First-principles data

B20 CoSi (#198), neutral interstitial B atom, 32 atoms per supercell by DFT-r2SCAN -> largest shift of a host atom 0.305 Å
ordered Cd0.5Zn0.5S0.75Se0.25 (#156), neutral native Cd interstitial, 32 atoms per supercell by DFT-PBEsol -> largest shift of a host atom 0.476 Å
NbMoSe3Te (P3m1), neutral Mo interstitial, 24-atom cell by r²SCAN+rVV10 -> largest shift of a host atom 0.182 Å
Ge2N2O (#36), neutral native O interstitial, 30 atoms per supercell by DFT-PBEsol -> largest shift of a host atom 0.540 Å